CaPd4Ga6 (No. 187) by r²SCAN+rVV10 → density of states within about 0.4 eV of the Fermi level 0.333 states/eV per atom